First-principles data

| Formula | Space group | Case | Method | Remark | Result |
|---|---|---|---|---|---|
| TiSi2 | Fddd | La diffusing by the vacancy mechanism, Si-site substitutional–vacancy pair, vacancy also on the Si site, a shortest and c longest axis | RPBE on r²SCAN geometries | not checked against measurements; activation energies built on it missed their lab check | barrier to long-range 3D migration 2.06 eV; highest saddle-point energy for solute jumps, relative to the most stable solute–vacancy pair 1.46 eV |
| CuAl2 | I4/mcm | Pd diffusing by the vacancy mechanism, on the Al sublattice, in a pair with one Al vacancy | optB86b-vdW on r²SCAN geometries | not checked against measurements; activation energies built on it missed their lab check | activation energy for migration in the [001] direction 0.73 eV; upper bound on the migration barrier for three-dimensional diffusion 0.78 eV; highest saddle-point energy for solute jumps, relative to the most stable solute–vacancy pair 0.78 eV |
| diffusion of the interstitial C along the Σ5 (310)[001] symmetric tilt grain boundary in CsCl-type RuAl | - | - | PBEsol | not checked against measurements | energy barrier to migration along [001] 0.51 eV; energy barrier to migration along [1-30] 2.13 eV; minimum migration barrier over directions, relative to the bulk value -1.21 eV; migration barrier in the easiest direction minus the bulk's, plus the segregation energy -2.08 eV |
| Cu | Fm-3m | Ag migration by the vacancy mechanism, path: the lowest for long-range travel, on Cu's site, paired with a vacancy of Cu | PBEsol | - | migration energy 0.82 eV |
| 2H-AlN | - | Si_i diffusion, path: the lowest for long-range travel within one plane, charge +4 | r2SCAN | depends on the cell's size; not checked against measurements | migration energy 2.88 eV |
| baddeleyite-type HfO2 | - | Zr_i diffusion, path: the lowest for long-range travel along one line, charge +2 | r2SCAN | not checked against measurements | migration energy 2.37 eV |
| alpha-Al2O3 | R-3c | Pd_i diffusion, path: the lowest for long-range travel within one plane, charge 0 | PBEsol | not checked against measurements | migration energy 1.61 eV; migration volume (positive if pressure raises the barrier) 4.6 Å3; slope of migration energy vs. tensile biaxial strain in the (001) plane -30 meV/%; min. dE_m/dε over orientations (uniaxial stress ∥ [100], tensile ε > 0) -72 meV/%; upper limit over orientations of the slope of hopping barrier versus tensile strain, uniaxial loading along [100] 23 meV/% |
| diffusion of the Si vacancy along the Σ11 (113)[1-10] symmetric tilt grain boundary in fluorite NiSi2 | - | - | PBEsol | not checked against measurements | energy barrier to migration along [1-10] 0.49 eV; energy barrier to migration along [33-2] 1.85 eV; minimum migration barrier over directions, relative to the bulk value -0.75 eV; migration barrier in the easiest direction minus the bulk's, plus the segregation energy -1.22 eV |
| ordered Hf0.5Zr0.5O2 | Pc | K_i diffusion, an ordered alloy, path: the lowest for long-range travel along one line, charge +1 | r2SCAN | not checked against measurements | migration energy 1.65 eV |
| surface Ru vacancy on Al/Ru-terminated Ru2Al3(112) (Os2Al3 structure) | - | lowest-energy termination, no surface reconstruction | r2SCAN | this method missed its lab check on pure metals' adatoms; a lower path may exist; uses lower magnetic states in which it wasn't relaxed; this ideal face wouldn't be stable in equilibrium | migration energy E_m for motion across [-110] 3.81 eV |
| 4H-SiC | P63mc | Sb migration by the interstitial mechanism, path: the lowest for long-range travel within one plane, charge +3 | PBEsol | not checked against measurements | migration energy 3.43 eV |
| diffusion of the pair of substitutional S and a vacancy on Ni sites in bulk CsCl-type NiAl | - | - | PBEsol | not checked against measurements | E_m 2.70 eV |
| diffusion of the As interstitial or interstitialcy along the Σ19 (331)[1-10] symmetric tilt grain boundary in diamond-cubic Si | - | with charge 0 | r2SCAN | not checked against measurements | energy barrier to migration along [1-10] 0.69 eV |
| W | Im-3m | Ag diffusing by the vacancy mechanism, on the W sublattice, in a pair with one W vacancy | PBEsol on r²SCAN geometries | not checked against measurements | barrier to long-range 3D migration 1.81 eV; highest saddle-point energy for solute jumps, relative to the most stable solute–vacancy pair 0.61 eV; solute–vacancy binding energy (positive = attractive) 0.59 eV |
| β-Si3N4 | - | S_i diffusion, path: the lowest for long-range travel along one line, charge 0 | PBEsol | not checked against measurements | migration energy 0.70 eV; migration volume (positive if pressure raises the barrier) -1.7 Å3; slope of migration energy vs. tensile biaxial strain in the (001) plane 35 meV/%; min. dE_m/dε over orientations (uniaxial stress ∥ [100], tensile ε > 0) -92 meV/%; upper limit over orientations of the slope of hopping barrier versus tensile strain, uniaxial loading along [100] 78 meV/% |
| surface Ta vacancy on Si/Ta-terminated Ta2Si(110) (CuAl2 structure) | - | lowest-energy termination, no surface reconstruction | r2SCAN | this method missed its lab check on pure metals' adatoms; a lower path may exist; this ideal face wouldn't be stable in equilibrium | migration energy E_m for motion across [001] 5.15 eV |
| diffusion of the Co self-interstitial along the Σ11 (113)[1-10] symmetric tilt grain boundary in fluorite CoSi2 | - | - | RPBE | not checked against measurements; a path might leave an antisite behind; may depend on the cell's width | energy barrier to migration along [33-2] 2.49 eV; minimum migration barrier over directions, relative to the bulk value -0.44 eV; migration barrier in the easiest direction minus the bulk's, plus the segregation energy -0.37 eV |
| TaC | Fm-3m | Pt migration by the interstitial mechanism | optB86b-vdW on r²SCAN geometries | not checked against measurements | barrier to long-range 3D migration 2.84 eV; highest saddle-point energy along the Pt diffusion path relative to bulk Pt 11.46 eV; energy cost of the true interstitial over the most stable form, where it replaces a host atom on its site 1.02 eV; diffusion barrier between interstitial sites, excluding paths that rest on a host atom's site 1.85 eV |
| Al3Ni | Pnma | interstitial Al | RPBE | the same calculation in r2SCAN missed its lab check on diffusion in compounds; its lowest form is Al on Ni's site plus Ni interstitial | migration barrier along the a axis 0.65 eV; activation energy for diffusion along a (formation + migration), stoichiometric crystal at 300 °C 2.49 eV; diffusion barrier along [100] with the lowest metastable state along the pathway as the energy zero 0.28 eV; E_m along b 0.43 eV; b-axis diffusion activation energy, E_f + E_m, stoichiometric crystal at 300 °C 2.28 eV; migration barrier along the b axis relative to the lowest metastable state on the path 0.06 eV |
| HfN | Fm-3m | Ag_i diffusion | r2SCAN | not checked against measurements | barrier to long-range 3D migration 1.94 eV; highest saddle-point energy along the Ag diffusion path relative to bulk Ag 12.87 eV; energy cost of the true interstitial over the most stable form, where it replaces a host atom on its site 1.46 eV; diffusion barrier between interstitial sites, excluding paths that rest on a host atom's site 0.48 eV |
| Mo | Im-3m | Mo vacancy, in a larger cell of 250 sites | PBEsol | the same calculation in r2SCAN missed its lab check on diffusion in compounds, but not in pure metals | migration energy 1.26 eV |
| TaSi2 | P6222 | Co_i diffusion | RPBE on r²SCAN geometries | not checked against measurements | activation energy for migration in the [100] direction 2.55 eV; barrier to long-range 3D migration 2.69 eV; highest saddle-point energy along the Co diffusion path relative to bulk Co 3.65 eV |
| diffusion of the O vacancy in bulk monoclinic ZrO2 | - | with charge +2 | DD-PBE0 | not checked against measurements; no finite-size charge correction | E_m 0.74 eV |
| ZrN | Fm-3m | Na diffusing by the vacancy mechanism, on the Zr sublattice, in a pair with one Zr vacancy | RPBE on r²SCAN geometries | not checked against measurements; activation energies built on it missed their lab check | barrier to long-range 3D migration 3.64 eV; highest saddle-point energy for solute jumps, relative to the most stable solute–vacancy pair 2.09 eV |
| TiN | Fm-3m | Fe diffusing by the vacancy mechanism, on the Ti sublattice, in a pair with one Ti vacancy | PBEsol on r²SCAN geometries | not checked against measurements; activation energies built on it missed their lab check | barrier to long-range 3D migration 3.11 eV; highest saddle-point energy for solute jumps, relative to the most stable solute–vacancy pair 1.53 eV |
| YSi | Cmcm | V_Si | r2SCAN | this method missed its lab check on diffusion in compounds; a lower path may exist; uses lower magnetic states in which it wasn't relaxed | migration barrier along the a axis 4.19 eV; activation energy for diffusion along a (formation + migration), stoichiometric crystal at 300 °C 6.27 eV; E_m along b 4.30 eV; b-axis diffusion activation energy, E_f + E_m, stoichiometric crystal at 300 °C 6.38 eV |
| beta-Ga2O3 | C2/m | O-vacancy-assisted migration of O-site C, path: the lowest for long-range travel along one line, charge 0 | HSE06 | not checked against measurements | migration energy 2.92 eV |
| NiSi | Pnma | Ru diffusing by the vacancy mechanism, Ni-site species + V_Ni pair, cell setting with b < a < c | RPBE on r²SCAN geometries | not checked against measurements; activation energies built on it missed their lab check | activation energy for migration in the [100] direction 2.65 eV; upper bound on the migration barrier for three-dimensional diffusion 2.75 eV; highest saddle-point energy for solute jumps, relative to the most stable solute–vacancy pair 2.75 eV |
| zinc-blende GaP | - | Ga-vacancy-assisted migration of Ga-site Al, path: the lowest for long-range travel, charge -3 | HSE06 | not checked against measurements | migration energy 2.07 eV |
| Zr4Al3 | P6/mmm | V_Al | RPBE | the same calculation in r2SCAN missed its lab check on diffusion in compounds | activation energy for migration within the ab plane 1.02 eV; E_a for diffusion in the a–b plane, formation energy included, stoichiometric material at 300 °C 2.93 eV |
| diffusion of the Si self-interstitial along the coincidence interface of Si-terminated CoSi2(111) with Ti(0001) | - | 7:12 coincidence cell, rotation angle 10.9°, Ti strained by -2.2% and -2.2% | r2SCAN | this method missed its lab check; an idealized interface; may depend on the cell's width; metastable, as the host can rebuild around the defect; the host has moments that may be an artifact; the defect probably lies lower away from the interface; not relaxed in its magnetic state; the interface was relaxed in a higher electronic state | energy barrier to migration along [-101] 1.35 eV; energy barrier to migration along [1-21] 1.35 eV |
| TaN | P-6m2 | Ru diffusing by the vacancy mechanism, on the Ta sublattice, in a pair with one Ta vacancy | optB86b-vdW on r²SCAN geometries | not checked against measurements; activation energies built on it missed their lab check | barrier to migration parallel to the (001) plane 3.72 eV; upper bound on the migration barrier for three-dimensional diffusion 4.66 eV; highest saddle-point energy for solute jumps, relative to the most stable solute–vacancy pair 3.32 eV |